Computed values

Crystal & Space group & Case & Theory & Workfunction [eV] \\
\hline
AlZn2AgLa4 (10-10) & R-3m, No. 166 & film 6.1 angstroms in thickness & r²SCAN+SOC & 3.0 \\